crystal; case; functional; remark; ¹⁷O quadrupole coupling C_Q (eQV_zz/h) [MHz]
amorphous InGaZnO4; "O atom (bonded to 1 In, 1 Ga and 1 Zn; 3.49 Å from the defect) at interstitial H (charge -1; as a hydroxyl; nearest metals Ga at 2.5 Å, Zn at 2.7 Å, In at 3.0 Å, In at 3.2 Å and Zn at 3.6 Å)"; HSE06 on r²SCAN geometries; "such values missed their lab check; a learned potential made the glass; metals trap two of the electrons, and in HSE06 such forms are almost never as stable as charge +1; includes a lasting rearrangement of the glass; the sign means little, as η is near 1"; -4.94